DFT results

## a-InGaZnO4 (cooling rate 3 K/ps), O atom (bonded to 1 In and 2 Ga at 1.82 to 2.09 Å), defect-free, quenched sample 4
HSE06 on r2SCAN geometries results
remark: such values missed their lab check; a learned potential made the glass
¹⁷O quadrupole coupling C_Q (eQV_zz/h): 5.97 MHz